DFT results

According to PBE0-D3(BJ)//ωB97X-D3(BJ), the gas-phase dissociative ionization e⁻ + As(NH2)(OtBu)2 → As(NH2)(OtBu) + OtBu⁺ (rearranged) + 2 e⁻ (remark: not checked against measurements) has a 0 K thermochemical limit for the reaction of 9.01 eV. According to r2SCAN-D4/SMD//B3LYP-D4 with 12 explicit outer waters, the complexation equilibrium [Mn(C3H2O4)(H2O)4](aq) + C3H2O4²⁻(aq) ⇌ [Mn(C3H2O4)2(H2O)2]²⁻(aq) + 2 H2O (ligand, in any protonation state: malonate) (remark: the same calculation in ωB97M-V/SMD missed its lab check; the method's mean absolute error on like measurements is 2.9 log units) has a log K for binding at 25 °C of 1.6. According to r2SCAN, a Ga atom (with a share of the trapped electrons; neighbours O at 1.88, 1.96 and 2.01 Å; nearest metal Ga at 2.50 Å; 3.27 Å from the defect) at interstitial H (charge -1; as a hydroxyl; nearest metals Ga at 2.4 Å, Ga at 2.4 Å, Ga at 2.5 Å, Ga at 3.0 Å and Ga at 3.2 Å) in amorphous Ga2O3 (remark: a learned potential made the glass; metals trap two of the electrons) has an increase in s-electron count within the atomic sphere relative to the same atom without the defect of 0.19. According to HSE06 on r2SCAN geometries, a Zn atom (neighbours O at 1.92, 2.07, 2.08 and 2.11 Å; nearest metal Zn at 2.86 Å; 4.23 Å from the defect) at an O vacancy holding one H (charge 0; as H on metal; the missing O was bonded to 2 Ga and 1 Zn; nearest metals Zn at 1.7 Å, Ga at 2.1 Å, Ga at 2.5 Å, Ga at 3.0 Å and Ga at 3.2 Å) in amorphous Ga-Zn oxide (Ga:Zn = 2:1) (remark: a learned potential made the glass; it may ionize in a larger cell; this form is never the stable one in HSE06) has a Ns↑ − Ns↓ in the atom's PAW sphere of 0.001 electrons, a spin-up minus spin-down p occupancy of the atom's PAW sphere of 0.000 electrons and a d spin density integrated over the atom's PAW sphere of 0.000 electrons.